Computed values

initially bare Cu2O(111), after adsorbing 0.8 HBr per nm², 1.24 nm² cell by r2SCAN+rVV10 (remark: a rebuilt layer, which a real surface needn't reach; from a provisional projection; its electronic state is in doubt) → mean H-O ICOHP for added H bonded to 1 O -9.34 eV, ICOBI bond index of the H–O bonds, averaged over added H with O coordination number 1 0.80
bare SrO-terminated tetragonal SrTiO3(001) after adsorption of 7.4 HCl per nm², 1.21 nm² supercell by r2SCAN+rVV10 (remark: a rebuilt layer, which a real surface needn't reach; from a provisional projection) → mean H-O ICOHP for added H bonded to 1 O -9.39 eV, ICOBI bond index of the H–O bonds, averaged over added H with O coordination number 1 0.77